Compound; Case; Functional; Remark; ¹¹⁵In C_Q [MHz]
a-InGaZnO4 model prepared by cooling at 270 K/ps; In atom (bonded to 5 O at 2.05 to 2.34 Å), defect-free, melt-quenched sample 5; HSE06 on r²SCAN geometries; "such values missed their lab check, which had only other elements; a learned potential made the glass"; 165